Computed values

amorphous multicomponent oxide with In, Ga and Zn cations in a mole ratio of 2:1:3, metal with a share of the trapped electrons at an O vacancy holding one H (charge -1; with two electrons trapped on metals) / LAK on r2SCAN geometries (remark: such values missed their lab check; a learned potential made the glass; most sites may ionize in a larger cell; some sites include a lasting rearrangement of the glass; most sites are probably less stable than at charge +1) / mean absolute ⁷¹Ga quadrupolar coupling constant C_Q over 6 sites where that atom is Ga: 19.4 MHz / ⁷¹Ga QCC magnitude (C_Q), min. of 6 sites where the metal is Ga: 14.2 MHz / maximum absolute ⁷¹Ga quadrupolar coupling constant C_Q among 6 sites where that atom is Ga: 26.6 MHz / SD (1σ) of absolute ⁷¹Ga C_Q values (6 Ga sites): 4.7 MHz
amorphous multicomponent oxide with In, Ga and Zn cations in a mole ratio of 1:1:2, metal with a share of the trapped electrons at interstitial H (charge -1; with two electrons trapped on metals) / LAK on r2SCAN geometries (remark: such values missed their lab check; a learned potential made the glass; some sites may ionize in a larger cell; some sites aren't minima in HSE06; most sites include a lasting rearrangement of the glass; most sites are probably less stable than at charge +1) / mean absolute ⁷¹Ga quadrupolar coupling constant C_Q over 8 sites where that atom is Ga: 22.0 MHz / ⁷¹Ga QCC magnitude (C_Q), min. of 8 sites where the metal is Ga: 7.4 MHz / maximum absolute ⁷¹Ga quadrupolar coupling constant C_Q among 8 sites where that atom is Ga: 31.9 MHz / SD (1σ) of absolute ⁷¹Ga C_Q values (8 Ga sites): 6.9 MHz